Calculated properties

| Compound | Symmetry | Case | Functional | Result |
|---|---|---|---|---|
| hexagonal SbSeCl | P63mc | - | rev-vdW-DF2 | Hill shear modulus 13.81 GPa; E_VRH 35.00 GPa; elastic tensor component C11 59.44 GPa; elastic tensor component C12 22.43 GPa; elastic tensor component C13 13.43 GPa |
| monoclinic C6H10S6 | C2 | at 6 GPa | rVV10 | volume 10 Å³/atom |
| cubic AgTlVF6 | F-43m | - | LDA+U | density of states N(E) averaged over approximately EF ± 0.2 eV 0.908 states/eV per atom; near-EF spin polarization 100 %; highest spin moment of any atom 1.067 μB |
| monoclinic PNO2F6 | C2/m | at 2 GPa | HSE06+D3 | longest O–neighbour distance in the first coordination sphere 1.122 Å; change in cell volume -7.670 % |
| orthorhombic HfZrTi6Ge4 | Amm2 | - | r2SCAN | E_form -0.7 eV/atom |
| orthorhombic MgLaLuO4 | Aem2 | - | SCAN | electron effective mass 1.21 mₑ |
| orthorhombic TiRuSi | Pnma | +2% uniaxial strain along [010] | r2SCAN | longest Ru–neighbour distance in the first coordination sphere 2.409 Å; avg. transverse strain εT -0.654 % |
| orthorhombic Mn2B | Fddd | +2.4% shear strain between [001] and [100] | PET-MAD-S 1.6 (machine-learned potential) | ΔE vs. the undeformed cell 2.642 meV per atom; tangential stress 4.137 GPa |